DFT results

Within r2SCAN meta-GGA, orthorhombic WReIrB₆ [Ama2, no. 40] is found to have a heat of formation of -0.3 eV/atom.

HfTaCP [R3m] was studied in r2SCAN meta-GGA, where its average volume per atom equals 14 Å³/atom.

hexagonal CrMnSi₄ [P6₂22, no. 180] was studied in r2SCAN meta-GGA, where its heat of formation equals -0.2 eV/atom.

Within r2SCAN meta-GGA, the (111) facet of titanium dioxide-OI is found to have a specific surface energy of 0.9 J/m^2. Experimentally, TiO2 (brookite, Pbca) has a mean surface energy of 1 J/m² (calorimetry).